First-principles data

| Formula | Space group | Method | Net moment [μB per atom] |
|---|---|---|---|
| trirutile NiSb2O6 | - | r2SCAN+U | 0.00 |
| monoclinic V2MnCl6 | C2/m, no. 12 | r2SCAN+U+rVV10 | 0.00 |